Computed values

With RPA@r2SCAN, we obtain for Ni5SiAs (P4/mmm) (remark: doubtful: it includes the strain energy of another functional's geometry) an E_f of -0.28 eV per atom.

Calculations on InGaBSb3 (Cc) with r2SCAN yield an E_f of 0.04 eV per atom.

Calculations on trigonal Be₂HgZnTe₄ (P3m1, trigonal) with SevenNet-0 (machine-learned potential) yield an E_f of -0.31 eV per atom.

Calculations on orthorhombic RbAgZnSe₂ (Cmme, orthorhombic) with HSE06 yield an E_f of -0.83 eV per atom.

With PET-OMat-S (machine-learned potential), we obtain for monoclinic HgZn₂Te₃ (C2, monoclinic) an E_f of -0.26 eV per atom.

Calculations on triclinic Cu₂TeI₂Br₄ (P1̄, triclinic) with vdW-DF2 yield an E_f of -0.54 eV per atom.

Calculations on orthorhombic TiTaAl₂ (Cmmm, orthorhombic) with r2SCAN yield an E_f of -0.38 eV per atom.

With PBEsol, we obtain for rhombohedral Pb₂Zn₄S₅Se (R3m, rhombohedral) an E_f of -0.58 eV per atom.